{"compound": "bare (110) face of molybdenum", "system": "full inhibitor layer of methanesulfonic acid (bound by MeSO3H → CH3SO3* + ½ H2), lateral cell area 1.54 nm², 5.9 molecules per square nanometre", "method": "r2SCAN+rVV10", "mean d(O-Mo) of the bonds to the surface [Å]": 2.17, "mean d(S-Mo) of the bonds to the surface [Å]": 3.03, "mean fragment charge (Bader) for the largest adsorbed piece of a molecule [e]": -0.72, "change in the surface-normal dipole moment per cell compared with the uninhibited surface, positive if its positive end is on the vacuum side [e Å]": 1.21}